hydroxylated α-cristobalite SiO2(101) (single silanols, 4.9 OH/nm²), band of the scissor of CH2 bonded to C and N (mixed with the antisymmetric deformation of CH3 bonded to C; 5 modes per cell) at the reacting site after the step O-H* + Hf(NEt2)4 → O-Hf(NEt2)3* + HNEt2, computational cell 1.6 nm² in area / GGA-PBEsol (remark: not checked against measurements; the product may have lower forms; rough, from few k-points) / infrared intensity (per cell, summed over both in-plane directions): 37 km/mol